First-principles data

The reaction O-H* + MoOCl4 → O-MoCl4(OH)* (addition across a double bond) on SiO₂(101) surface (α-cristobalite) bearing 4.9 OH/nm² as single silanols (surface supercell of 1.63 nm²) was studied in transition-state theory on r2SCAN+rVV10 (remark: not checked against measurements; a higher saddle may lie on the way), where its log10 of the reaction rate per free site in s⁻¹ from the gas at 1 Torr and 100 °C equals -2.9, its log10 of the reaction rate per free site in s⁻¹ from the gas at 1 Torr and 200 °C equals -2.3, its log10 of the reaction rate per free site in s⁻¹ from the gas at 1 Torr and 300 °C equals -1.9, its log10 of the reaction rate per free site in s⁻¹ from the gas at 1 Torr and 400 °C equals -1.6, its log10 of the surface reaction rate constant in s⁻¹, starting from the adsorbed state, at 100 °C equals -2.0 and its log10 of the surface reaction rate constant in s⁻¹, starting from the adsorbed state, at 200 °C equals 1.1.
The [1-10]-oriented step edge on the (110) face of cubic NiAl (Pm-3m, cubic) (single-height unreconstructed steps separated by 8.6 Å terraces on (3 3 -1), edge termination ranked second in stability by PBEsol at the centre of the chemical potential window, lowest coordination number 7 on Ni, 0.5 Al atoms missing per period with respect to bulk and terraces) was studied in RPBE on rescaled PBEsol geometries (remark: the same calculation in r2SCAN+rVV10 missed its lab check), where its step-edge formation energy per repeat (Δμ at the centre of the window between the elemental limits) equals 705 meV, its ledge energy per unit length at the centre of the chemical potential window set by the pure elements equals 170.9 meV/Å, its nickel-rich step-edge formation energy per repeat (μ_Ni at its pure-element value) equals 383 meV and its aluminum-rich step-edge formation energy per repeat (μ_Al at its pure-element value) equals 1027 meV.
Bis(2,4-dimethylpentadienyl)ruthenium adsorbed on a full inhibitor layer of acetic acid (bound by AcOH → C2H3O2* + ½ H2; 7.6 per nm²) on bare Ru(0001) slab (supercell area of 1.57 nm²) was studied in rev-vdW-DF2//r2SCAN+rVV10 (remark: not checked against measurements), where its molecular adsorption energy (negative if bound) equals -0.44 eV.
Within optB88-vdW//r2SCAN+rVV10, the reaction Mo(NMe2)3* + H2 → MoH(NMe2)2* + HNMe2 on amorphous Si3N4 with 4.3 NH2 and 4.3 NH per nm², carrying the product of N-H* + Mo(NMe2)4 → N-Mo(NMe2)3* + HNMe2 (supercell area of 1.16 nm²) (remark: not checked against measurements; its edge-sharing tetrahedra may be unusually reactive; one patch of a glass that a learned potential made; the reference surface relaxed to a lower form; the slab has a lower form) is found to have an E_a from the adsorbed state of 1.06 eV, a ΔE_TS (vs. separated reactants) of 1.01 eV and a ΔE_rxn (separated reactants → separated products, surface annealed) of 1.01 eV.
The reaction GaMe3 → C3H8Ga* + H* (by C-H scission, on the surface's metal atoms; GaMe3 = trimethylgallium) on clean TiN(100) surface (supercell area of 1.16 nm²) was studied in RPBE//r2SCAN+rVV10 (remark: r2SCAN+rVV10 missed its lab check on barriers), where its E_a from the adsorbed state equals 1.93 eV and its ΔE_TS (vs. separated reactants) equals 2.05 eV.
Within DFT-r2SCAN, a Cr substitutional on Si in zinc blende SiGe (ordered alloy, lowest-energy configuration for each charge state) (remark: not checked against measurements) is found to have a transition level ε(0/−) measured from the VBM of 0.60 eV, a d(E_T − E_V)/dp, 0/-1 level of 3 meV/GPa and a shift per unit pressure of the (0/-1) trap depth measured from the conduction band edge, E_C − E_T of -21 meV/GPa.
a 4-atom Pd cluster on the bare GaN(10-10) surface (energetically preferred flat adsorption geometry) was studied in r2SCAN+rVV10, where its minimum intra-cluster Pd-Pd bond length equals 2.58 angstrom, its closest contact with a surface N atom equals 2.00 angstrom, its cluster charge by Bader (QTAIM) partitioning equals -0.08 e, its sum of the Hirshfeld spin moments of the cluster atoms equals 1.4 μ_B and its energy to detach the cluster from the support with its shape held frozen (positive if bound) equals 8.77 eV.
Slip by 1/2[1-11] on (110) in Nb (Im-3m) (under 3% compressive strain along the plane's normal, counting the work against that constant stress) was studied in PBEsol on r2SCAN geometries (remark: not checked against measurements), where its unstable SFE with out-of-plane relaxation only equals 812 mJ/m².
Within scalar-relativistic r2SCAN, an isolated pair of neutral Li and K atoms (lowest electronic state found) is found to have a HOMO energy at 0.6 Å of -2.72 eV, a HOMO energy at 0.7 Å of -3.81 eV, a HOMO energy at 0.8 Å of -3.80 eV, a HOMO energy at 0.9 Å of -3.70 eV, a HOMO energy at 1 Å of -3.59 eV and a HOMO energy at 1.1 Å of -3.51 eV.
Within DFT-PBEsol, the Ta-decorated bcc Mo Σ11(113)[1-10] symmetric tilt GB (1.01 at/nm² of solute) (remark: the same calculation in r2SCAN missed its lab check) is found to have a lowest segregation energy E_seg,min with respect to the most stable solute site in bulk Mo (negative if bound) of -0.42 eV.
gaseous Ni(CO)3 (name: tricarbonylnickel) was studied in ωB97M-V//ωB97X-D3(BJ), where its C 2p component of the MO hosting the attached electron after geometry relaxation of the anion equals 65 %, its O 2p component of the MO hosting the attached electron after geometry relaxation of the anion equals 24 %, its fraction of the relaxed anion's excess-electron orbital outside the occupied free-atom shells equals 11 % and its RMS radius of the excess-electron orbital in the relaxed anion equals 2.3 angstrom.
V_O–H complex near the a-Al₂O₃/a-In₃GaZn₂O₈ interface (0.4 Å deep in a-Al₂O₃, measured from interface 1) was studied in DFT-HSE06 (remark: one site in one model; not checked against measurements), where its E_b(H) at constant q = +1 (vs. free H atom, E_b > 0 means bound) equals 3.75 eV.
An O atom (bonded to 3 Ga; 3.32 Å from the defect) at interstitial H (charge +1; as a hydroxyl; nearest metals Ga at 2.4 Å, Ga at 2.5 Å, In at 2.5 Å, Ga at 2.8 Å and Ga at 2.9 Å) in amorphous ternary oxide containing indium and gallium in a mole ratio of 1 to 5 was studied in DFT-r2SCAN (remark: such values missed their lab check; a learned potential made the glass), where its electric quadrupole coupling constant C_Q of the O-17 nucleus equals 3.97 MHz and its asymmetry parameter η of the electric field gradient tensor equals 0.43.
An O atom (neighbours Ga at 1.82 Å (which has 4 O), In at 2.16 Å (5 O), In at 2.19 Å (6 O); 3.47 Å from the defect) at an O vacancy holding one H (charge +1; as H on metal; the missing O was bonded to 1 In, 1 Ga and 1 Zn; nearest metals In at 2.1 Å, Zn at 2.4 Å, Ga at 3.3 Å, In at 3.5 Å and Zn at 3.7 Å) in low-density a-InGaZnO₄ model with ρ = 5.24 g·cm⁻³ was studied in HSE06 ΔSCF on r2SCAN geometries (remark: not checked against measurements; a learned potential made the glass; includes a lasting rearrangement of the glass; without the cell's charged background, about 0.2 eV higher per unit of positive charge), where its ΔBE(O 1s) relative to the O mean in the defect-free film equals -0.35 eV.
substitutional defect (CH)_Te in an unsupported 2H-MoTe₂ monolayer was studied in r2SCAN+rVV10 (remark: a carrier spreads over the cell; such values missed their lab check), where its transition level ε(0/−) measured from the VBM equals 0.33 eV, its transition level ε(0/−) measured down from the CBM equals 0.85 eV and its vacuum-referenced (0/-1) charge transition level equals -4.75 eV.
An O atom (bonded to 3 In and 1 Zn; 3.07 Å from the defect) at an O vacancy holding one H (charge +1; as H on metal; the missing O was bonded to 2 In and 1 Zn; nearest metals Zn at 1.9 Å, In at 1.9 Å, In at 2.1 Å, Zn at 3.4 Å and Zn at 3.5 Å) in amorphous ternary oxide containing indium and zinc in a mole ratio of 1 to 1 was studied in HSE06 on r2SCAN geometries (remark: such values missed their lab check; a learned potential made the glass; the sign means little, as η is near 1), where its electric quadrupole coupling constant C_Q of the O-17 nucleus equals 1.72 MHz.